DFT results

Formula  Case  Method  Remark  ΔH_298 with respect to the isolated reactants [kJ mol⁻¹]
reactant complex of the gas-phase reaction Al(CH3CH(CH3)O)(CH3)2 + cyclo[NHSiH2NHSiH2] → Al(cyclo[NSiH2NHSiH2])(CH3)2 + CH3CH(CH3)OH  singlet; second reactant: a molecular model of a silazane ring of two Si; surface modeled: silicon nitride  r2SCAN-D4//ωB97X-D3(BJ)  not checked against measurements; a structure keeps a stray imaginary mode  -93.4
reactant complex of the gas-phase abstraction Ni(dmap)2 + OH → Ni(CH3N(CH3)CH2CH(CH2)O)(dmap) + H2O  doublet; dmap: 1-dimethylamino-2-propoxide  PW6B95-D3(BJ)//ωB97X-D3(BJ)  not checked against measurements  -140.2
reactant complex of the gas-phase insertion NbH3Cp2 + SiH2 → NbH2(SiH3)Cp2  spin singlet  r2SCAN-D4//ωB97X-D3(BJ)  not checked against measurements  -119.2
pre-reactive complex for gas-phase ligand exchange between NiCl2 and Si2H6 to form NiHCl and SiH3SiH2Cl  total spin 1  PW6B95-D3(BJ)//ωB97X-D3(BJ)  not checked against measurements  -39.7
intermediate of the gas-phase ligand exchange TiBr4 + Al(N(CH3)2)3 → Ti(N(CH3)2)Br3 + Al(N(CH3)2)2Br  spin singlet, original and newly formed bonds coexisting  PBE0-D3(BJ)//ωB97X-D3(BJ)  not checked against measurements  -119.1
the reactant complex of the gas-phase abstraction Ir(MeCp)(cod) + OH → Ir(cyclo[CH2CH2CHCHCH2CHCHCH])(MeCp) + H2O  doublet; cod: 1,5-cyclooctadiene  r2SCAN-D4//ωB97X-D3(BJ)  not checked against measurements  -92.8
the reactant complex of the gas-phase oxidative addition Pt(CH3)2(cod) + HCl → PtH(CH3)2(cod)Cl  singlet; cod: 1,5-cyclooctadiene  r2SCAN-D4//ωB97X-D3(BJ)  not checked against measurements  -33.4
initial complex formed between RhCl(PF3)2 and N2H4 in the gas phase before protolytic cleavage to Rh(NH2NH)(PF3)2 and HCl  spin singlet  ωB97M-V//ωB97X-D3(BJ)  not checked against measurements  -158.1
precursor complex for gas-phase conversion of HfI4 and HOSiH2OSiH2OH into Hf(OSiH2OSiH2OH)I3 and HI  singlet; path: proton relay through the neighboring OH; second reactant: a molecular model of a pair of neighbouring silanols; surface modeled: silica  r2SCAN-D4//ωB97X-D3(BJ)  not checked against measurements  -98.4
the product complex of the gas-phase reaction Hf(N(CH3)2)4 + Si(NH2)4 → Hf(NHSi(NH2)3)(N(CH3)2)3 + HN(CH3)2  singlet; second reactant: a molecular model of an amino group; surface modeled: silicon nitride  PBE0-D3(BJ)//ωB97X-D3(BJ)  not checked against measurements  -96.6
intermediate of the gas-phase ligand exchange Co(acac)2 + AlH3 → CoH(acac) + AlH2(acac)  quartet, with both the old and the new bonds; acac: acetylacetonate  ωB97M-V//ωB97X-D3(BJ)  not checked against measurements  -133.6
reaction intermediate for the protolytic cleavage Rh(CH2CHCH2)(CO)2 + HI → RhI(CO)2 + CH3CHCH2 (gas phase)  singlet, of the bonds the reaction breaks or makes it has only Rh-C (old) and Rh-I (new)  PW6B95-D3(BJ)//ωB97X-D3(BJ)  not checked against measurements  -25.4
product complex of the gas-phase silylation Ti(N(CH3)2)2Cl2 + SiH4 → Ti(N(CH3)2)(SiH3)Cl2 + HN(CH3)2  spin singlet  r2SCAN-D4//ωB97X-D3(BJ)  not checked against measurements  48.1
the reactant complex of the gas-phase ligand exchange SnCl2 + AlH3 → SnHCl + AlH2Cl  singlet  r2SCAN-D4//ωB97X-D3(BJ)  not checked against measurements  -31.5
reactant complex of the gas-phase reaction MoH2Cp2 + Si(OH)4 → MoH2(OSi(OH)3)Cp + CpH  singlet; second reactant: a molecular model of a silanol, in a model with no Si-H; surface modeled: silica  ωB97M-V//ωB97X-D3(BJ)  not checked against measurements  -38.9
the product complex of the gas-phase reaction MoOF4 + SiH(OSiH3)3 → MoH(O)F3 + SiF(OSiH3)3  singlet; second reactant: a molecular model of a hydride; surface modeled: silica  PW6B95-D3(BJ)//ωB97X-D3(BJ)  not checked against measurements  -84.7
reactant complex of the gas-phase ligand exchange Ru(C2H5)Cp(CO)2 + Al(CH3)3 → Ru(CH3)Cp(CO)2 + Al(C2H5)(CH3)2  spin singlet  ωB97M-V//ωB97X-D3(BJ)  not checked against measurements  -21.9
reactant complex of the gas-phase protolysis MoO2Br2 + CH3CH(CH3)OH → MoO2(CH3CH(CH3)O)Br + HBr  spin singlet  PW6B95-D3(BJ)//ωB97X-D3(BJ)  not checked against measurements  -47.3
Ru(CH2CHCH2)2···SiH2Cl2 precursor complex on the gas-phase oxidative-addition pathway to RuH(CH2CHCH2)2(SiHCl2)  spin singlet  PW6B95-D3(BJ)//ωB97X-D3(BJ)  not checked against measurements  -104.9
the reactant complex of the gas-phase ligand exchange MoCp(CO)2(NO) + AlH3 → MoH(CO)2(NO) + AlH2Cp  singlet  r2SCAN-D4//ωB97X-D3(BJ)  not checked against measurements  -56.6
intermediate in the gas-phase ligand-exchange reaction Ta(CH3)3Cl2 + BH3 → TaH(CH3)2Cl2 + BH2CH3  spin singlet, original and newly formed bonds coexisting  ωB97M-V//ωB97X-D3(BJ)  not checked against measurements  -73.9
Mo(CO)5···H2O precursor complex on the gas-phase oxidative-addition pathway to MoH(OH)(CO)5  spin singlet  ωB97M-V//ωB97X-D3(BJ)  not checked against measurements  -74.7
initial complex formed between AlCl3 and HI in the gas phase before protolytic cleavage to AlCl2I and HCl  spin singlet  PW6B95-D3(BJ)//ωB97X-D3(BJ)  not checked against measurements  -36.1
the reactant complex of the gas-phase ligand exchange RhCl(CO)2 + SiH(CH3)3 → RhH(CO)2 + SiCl(CH3)3  singlet  ωB97M-V//ωB97X-D3(BJ)  not checked against measurements  -99.8
gas-phase association complex of WCl5 and Si(OH)2(OSiH3)2 preceding formation of W(OSi(OH)(OSiH3)2)Cl4 with loss of HCl  doublet; second reactant: a molecular model of a geminal silanol; surface modeled: silica  r2SCAN-D4//ωB97X-D3(BJ)  not checked against measurements; strong spin-orbit coupling is left out  -82.0
intermediate in the gas-phase ligand-exchange reaction HfF4 + TiCl4 → HfClF3 + TiCl3F  spin singlet, original and newly formed bonds coexisting  PW6B95-D3(BJ)//ωB97X-D3(BJ)  not checked against measurements  -44.0
the reactant complex of the gas-phase abstraction Ru(C2H5)Cp(CO)2 + Cl → Ru(C2H4)Cp(CO)2 + HCl  doublet  r2SCAN-D4//ωB97X-D3(BJ)  not checked against measurements  -105.1
pre-reactive complex for gas-phase ligand exchange between IrF6 and AlH3 to form IrHF5 and AlH2F  spin-3/2 state  PW6B95-D3(BJ)//ωB97X-D3(BJ)  not checked against measurements; a structure keeps a stray imaginary mode; strong spin-orbit coupling is left out  -221.5
pre-reactive complex for gas-phase ligand exchange between MoI4 and Si2H6 to form MoHI3 and SiH3SiH2I  total spin 1  PBE0-D3(BJ)//ωB97X-D3(BJ)  not checked against measurements  -13.4
reactant complex for the gas-phase reaction of WCl5 with Si(O)(OSiH3)2 to form W(OSiCl(OSiH3)2)Cl4  doublet; second reactant: a molecular model of a silanone, which is an Si=O; surface modeled: silica  PBE0-D3(BJ)//ωB97X-D3(BJ)  not checked against measurements; strong spin-orbit coupling is left out  -67.2
gas-phase Co(CH2CHCH2)(CO)3 + Si2H6 silylation product complex before separation into Co(SiH3)(CO)3 and SiH3CH2CHCH2  spin singlet  ωB97M-V//ωB97X-D3(BJ)  not checked against measurements  -65.7
the reactant complex of the gas-phase protolysis TaF5 + CH3CH(CH3)OH → Ta(CH3CH(CH3)O)F4 + HF  singlet  PBE0-D3(BJ)//ωB97X-D3(BJ)  not checked against measurements  -107.5